Calculated properties

crystal, symmetry, system, method, mean electron mass [electron masses]
MoWS2Se2, "P-6m2, No. 187", "uniaxial ε_[1-100] = +1%, ε_⊥ = 0", PBE+D3(BJ), 0.62
AlGaN2, "P3m1, No. 156", "(0001) biaxial strain, ε = +1%", DFT-PBEsol, 0.23